Calculated properties

Crystal	Space group	System	Theory	Remark	Result
MoGa	Pm-3m, No. 221	-	MACE-MPA-0 (machine-learned potential)	-	ΔE (vs. I41/amd phase) 49.75 meV/atom
NiAu2	Cmmm	Cmmm order	PBEsol	doubtful: it relaxed to a cell whose proportions differ from the given one's by over 8%	V/N 15 Å^3/atom
ScPb2TaO6	P4/mmm	at 8 GPa	vdW-DF-cx	doubtful	electron effective mass 0.42 m_e
Ag2UO4	I4/mmm, No. 139	-	PBEsol	-	lowest ω_opt(Γ) (< 0 if imaginary) 36.53 cm-1
C14H24Si2	C2/m, No. 12	at 0.5 gigapascals	HISS	doubtful	electron effective mass 2.22 m_e
Pd2Pt6Zr	Imm2, No. 44	-	HSE06	-	density of states within about 0.2 eV of the Fermi energy 0.652 states/eV per atom
C4H12CuN2O4	P2_1/c, No. 14	at 0.5 gigapascals	GW (G0W0@r2SCAN)	-	calculated energy band gap 5.0 eV
Cd4Hg2S5Se	P3m1	-	r2SCAN	-	electron effective mass 0.07 m_e